First-principles data

## CrIr [Pnma]
r2SCAN meta-GGA results
electronic DOS at the Fermi energy: 0.84 per eV per atom

## OsAlCaO6 [No. 163]
r2SCAN meta-GGA results
distance between the nearest osmium and oxygen atoms: 1.88 Å
distance between the nearest aluminum and oxygen atoms: 1.89 Å
distance between the nearest calcium and oxygen atoms: 2.38 Å

## Ni5Co [No. 38]
r2SCAN meta-GGA results
ω_p: 6.32 eV
rms electron group velocity at E_F: 3.54 ×10⁵ m/s
ρλ: 6.57 ×10⁻¹⁶ Ω m²
ħω_p,min: 5.98 eV
ω_p,max: 6.96 eV
ρ_0λ along the best axis: 4.65 ×10⁻¹⁶ Ω m²

## Ag2BeGeSe4 [I-4]
r2SCAN meta-GGA results
elastic stiffness C16: -0.2 GPa

## Ba2CdNpS5 [Cmc21]
r2SCAN+rVV10 results
electron effective mass along a: 5.7 m0
electron m* (∥ c): 22 m0
effective electron mass in the b direction: 40 m0

## Zr2La2O5S2 [No. 139]
r2SCAN+SOC results
valence-band split-off energy: 0.16 eV
hole-band spin splitting: 0.00 meV
k-linear spin-splitting coefficient of the valence band: 0.00 eV Å
conduction-band spin splitting: 0.00 meV
conduction-band spin-splitting coefficient α: 0.00 eV Å

## C11H13N3O3 [P-1]
r2SCAN+rVV10 shifted to the HSE06 gap results
n_∞: 1.71
high-frequency dielectric constant: 2.93
589 nm refractive index: 1.75
long-wavelength birefringence: 0.184
double refraction for 589 nm light: 0.199
ν_d: 29

## GaCu5Zr6 [No. 71]
r2SCAN meta-GGA results
electronic DOS at the Fermi energy: 0.73 per eV per atom

## YInGeS4 [P21]
r2SCAN+rVV10 results
elastic stiffness C11: 77.6 GPa
elastic stiffness C12: 14.1 GPa
elastic stiffness C13: 14.1 GPa
elastic stiffness C22: 73.5 GPa
elastic stiffness C23: 9.5 GPa
elastic stiffness C33: 41.3 GPa

## Pb2B2O5 [No. 1]
r2SCAN meta-GGA results
B_0: 51 GPa

## CsSbTeO6 [No. 149]
r2SCAN meta-GGA results
effective mass of electrons in the (001) plane: 0.44 m0
electron m* (∥ c): 0.94 m0

## La7BBr12 [No. 148]
r2SCAN+rVV10 shifted to the HSE06 gap results
ordinary refractive index at 589 nm: 1.92
index of refraction along c at a wavelength of 589 nm: 2.03

## Co2Ti3Zr2 [No. 12]
r2SCAN meta-GGA results
imaginary dielectric function ε_2 (interband only) at 0.5 eV: 74
imaginary dielectric function ε_2 (interband only) at 0.75 eV: 48
imaginary dielectric function ε_2 (interband only) at 1 eV: 40
imaginary dielectric function ε_2 (interband only) at 1.25 eV: 36
imaginary dielectric function ε_2 (interband only) at 1.5 eV: 32
imaginary dielectric function ε_2 (interband only) at 2 eV: 24

## In7PtGeO8 [No. 216]
r2SCAN meta-GGA results
remark: metallic, and in good metals electrons carry most of the heat
B/G: 2.35
speed of sound (longitudinal): 5.12 km s⁻¹
transverse speed of sound: 2.67 km s⁻¹
mean sound velocity v_m: 2.99 km s⁻¹
Debye temp.: 355 K
theoretical minimum κ_L: 0.93 W/(m·K)

## FeCuBr4 [No. 82]
r2SCAN+U+rVV10 results
magnetic moment: 0.0 Bohr magnetons per atom

## InBa4Te5 [No. 79]
r2SCAN+rVV10 results
B/G: 1.99
speed of sound (longitudinal): 3.13 km s⁻¹
transverse speed of sound: 1.71 km s⁻¹
mean sound velocity v_m: 1.91 km s⁻¹
Debye temp.: 165 K
theoretical minimum κ_L: 0.31 W/(m·K)

## MgIr2Si [Cmcm]
r2SCAN meta-GGA results
real relative permittivity (n² − k²) at 633 nm: 2.2
ε″(633 nm): 11

## MnBiSe2Br [No. 62]
r2SCAN+rVV10 shifted to the HSE06 gap results
calculated absorption threshold measured from the band-gap energy: 0.25 eV
energy at which direct absorption first reaches 10 per micrometre: 2.72 eV
direct optical absorption coefficient α at λ = 589 nm: 0.00 per μm
photovoltaic efficiency limit of a 0.5 μm film from direct optical transitions: 11.3 %

## Al3CuPd2Sc3 [No. 189]
r2SCAN meta-GGA results
scandium 3d density of states at the Fermi energy per eV per scandium atom: 0.80
palladium 4d density of states at the Fermi energy per eV per palladium atom: 0.13
copper 3d density of states at the Fermi energy per eV per copper atom: 0.068
aluminum 3p density of states at the Fermi energy per eV per aluminum atom: 0.45

## Bi2BaO5 [No. 63]
r2SCAN meta-GGA results
barium 5d density of states at the Fermi energy per eV per barium atom: 0.007
bismuth 6s density of states at the Fermi energy per eV per bismuth atom: 0.054
bismuth 6p density of states at the Fermi energy per eV per bismuth atom: 0.011
oxygen 2p density of states at the Fermi energy per eV per oxygen atom: 0.057

## ThRb6F12 [No. 148]
HSE06 hybrid DFT results
calculated E_g (one spin channel): 8.32 eV

## ZnRhSc2 [No. 225]
r2SCAN meta-GGA results
number of 3d electrons per scandium atom in filled states: 2.0
band center ε_3d − E_F of occupied Sc states: -2.01 eV
number of 4d electrons per rhodium atom in filled states: 8.4
band center ε_4d − E_F of occupied Rh states: -2.69 eV
number of 3d electrons per zinc atom in filled states: 9.9
band center ε_3d − E_F of occupied Zn states: -7.43 eV

## LaCu4Ga8 [I4/mmm]
r2SCAN meta-GGA results
L*: 88
CIE a*: -2
b* value: 3
chroma (C*_ab): 3

## Cs4SiS4 [No. 137]
r2SCAN+rVV10 results
number of 5p electrons per cesium atom in filled states: 6.0
Cs 5p-band center vs. VBM (occupied states): -8.08 eV
number of 3p electrons per silicon atom in filled states: 2.2
number of 3p electrons per sulfur atom in filled states: 5.1
S 3p-band center vs. VBM (occupied states): -1.30 eV

## TmPb2SbO6 [No. 148]
r2SCAN shifted to the HSE06 gap results
n_∞: 2.25
high-frequency dielectric constant: 5.05
589 nm refractive index: 2.32
long-wavelength birefringence: 0.001
double refraction for 589 nm light: 0.001
ν_d: 22

## BiIn4Te2 [No. 12]
r2SCAN+rVV10 results
ω_p: 3.63 eV
rms electron group velocity at E_F: 7.16 ×10⁵ m/s
ρλ: 28.3 ×10⁻¹⁶ Ω m²
ħω_p,min: 2.22 eV
ω_p,max: 4.23 eV
ρ_0λ along the best axis: 21.6 ×10⁻¹⁶ Ω m²

## V2PtBaO8 [No. 147]
r2SCAN meta-GGA results
effective mass of electrons in the (001) plane: 2.9 m0
electron m* (∥ c): 30 m0

## GaIn3O6 [No. 206]
GW (G0W0 from r2SCAN) results
calculated direct gap E_g^dir: 3.15 eV
quasiparticle residue at the top of the valence band: 0.77
QP weight at the CBM: 0.84
calculated band gap including spin-orbit coupling: 3.07 eV
calculated direct band gap with SOC: 3.14 eV

## NpPuO5 [C2/c]
r2SCAN+U results
number of 6d electrons per neptunium atom in filled states: 1.5
Np 6d-band center vs. VBM (occupied states): -4.00 eV
number of 5f electrons per neptunium atom in filled states: 3.7
Np 5f-band center vs. VBM (occupied states): -1.56 eV
number of 6d electrons per plutonium atom in filled states: 1.4
Pu 6d-band center vs. VBM (occupied states): -4.06 eV

## BaAg8In4 [I4/mmm]
r2SCAN meta-GGA results
average QTAIM charge of Ba: 1.25 e
average QTAIM charge of Ag: -0.23 e
average QTAIM charge of In: 0.15 e

## AlV4C3 MAX phase [No. 194]
r2SCAN meta-GGA results
remark: metallic, and in good metals electrons carry most of the heat
carrier thermal conductivity at 300 K according to the Wiedemann–Franz law: 20 W/(m·K)
B/G: 1.30
speed of sound (longitudinal): 9.39 km s⁻¹
transverse speed of sound: 5.78 km s⁻¹
mean sound velocity v_m: 6.38 km s⁻¹
Debye temp.: 870 K
theoretical minimum κ_L: 2.4 W/(m·K)

## Sn2RhMg8 [No. 71]
r2SCAN meta-GGA results
elastic stiffness C44: 22.0 GPa
elastic stiffness C55: 15.9 GPa
elastic stiffness C66: 44.7 GPa